First-principles data

Calculations on the hexagonal BN(0001)/MgF2(110) interface with r2SCAN+rVV10 yield a W_sep of 0.27 J/m², a minimum atom–atom distance between film and substrate of 2.70 Å and an interface dipole Δ of -0.14 eV.

Calculations on the hexagonal MoS2(0001)/AlAs(110) interface with r2SCAN+rVV10 yield a W_sep of 0.25 J/m², a minimum atom–atom distance between film and substrate of 3.45 Å and an interface dipole Δ of 0.14 eV.